First-principles data

Cd1 Hg1 Se1 Te1 in Pm, no. 6 (-1.6% axial strain in the [001] direction) was studied in MACE-MPA-0 (machine-learned potential), where its minimum optical phonon frequency ω_min at the Γ point (imaginary modes negative) equals 21.16 1/cm.

Within BLYP, Cr1 Ge1 S1 Te1 in R-3m, no. 166 is found to have a total magnetic moment per atom of 1.0 μ_B/atom.

Ti3NbMoAl in I4/mmm was studied in HSE, where its minimum optical phonon frequency ω_min at the Γ point (imaginary modes negative) equals -131.5 1/cm.

Within LDA, Hf3 Pd2 in I4/mmm, no. 139 is found to have a N(E) within ~0.4 eV of EF of 0.867 states/eV per atom.

Within r2SCAN+rVV10, Cu1 Fe2 Pd3 in P4/mmm, no. 123 is found to have a mean atomic volume of 13 Å3/atom.

Within PET-OMat-S (machine-learned potential), Ca1 P4 Pd2 in I4/mmm, no. 139 is found to have a GH of 34.37 GPa, a modulus of elasticity (Hill average) of 92.15 GPa, a C11 of 166.6 GPa, a C12 of 48.75 GPa, a C13 of 71.57 GPa and a C33 of 149.4 GPa.

Hf1 P2 Ti2 Zr1 in I4mm, no. 107 was studied in GGA-PBEsol, where its B0 equals 167 GPa.

Cd2 S3 Se2 Zn3 in R3m, no. 160 was studied in PET-MAD-S 1.6 (machine-learned potential), where its minimum optical phonon frequency ω_min at the Γ point (imaginary modes negative) equals 27.02 1/cm.

Within LDA (VWN), Co3 Ga4 Mn1 in P4/mmm, no. 123 is found to have a total magnetic moment per atom of 0.3 μ_B/atom.

Cu2 Ge1 P1 Sr1 in I4mm, no. 107 (at the lattice parameters of SrPd2GeP) was studied in LDA, where its theoretical bandgap energy equals 0.0 eV.

Ag1 Cd1 Y2 in P4/mmm, no. 123 was studied in WC, where its N(E) within ~0.2 eV of EF equals 0.994 states/eV per atom and its average Fermi velocity equals 2.763 10⁵ m/s.

Within GGA-PBEsol, beryllia (BeO) in Pm-3n, no. 223 is found to have a GH of 90.58 GPa, a modulus of elasticity (Hill average) of 231.4 GPa, a C11 of 386.1 GPa, a C12 of 66.70 GPa and a C44 of 60.79 GPa. In the lab, BeO (P63mc) shows a Young's modulus of 345 GPa (ceramic, 99.5% pure). In the lab, BeO (bromellite, P63mc) shows a shear modulus of 161.8 GPa (ultrasonic).